hybrid DFT (HSE06) predicts that the point defect Zr(Al) (site 1 of 2) in strontium dialuminate (space group C2/c) (sublattice concentration 1/8) (remark: doubtful: differences from other cells or methods may come from unequal k-meshes, smearings or other settings) has a largest on-site spin moment of 0.287 μB. DFT (r2SCAN) predicts that the point defect W(Mg) (site 1 of 2) in magnesium orthovanadate (space group Cmce) (sublattice concentration 1/6) (remark: doubtful: differences from other cells or methods may come from unequal k-meshes, smearings or other settings) has a largest on-site spin moment of 0.965 μB. hybrid DFT (HSE06) predicts that GdCuO3 (space group R-3c) has a largest on-site spin moment of 6.936 μB. DFT (r2SCAN) predicts that a (10-11)-oriented CdCo2F6 surface (space group P-31m) (13.2-Å-thick slab) has a largest on-site spin moment of 2.691 μB. HSE12s predicts that Mn2CoS3O3 (space group Cm) has a largest on-site spin moment of 3.233 μB. r2SCAN+rVV10 gives Cs2RbMnO4 (space group Imm2) a largest on-site spin moment of 1.540 μB. DFT (PBEsol) gives Sc2CoSnO6 (space group R3) a largest on-site spin moment of 2.517 μB. HISS predicts that MnPdS2 (space group R-3m) has a largest on-site spin moment of 3.421 μB.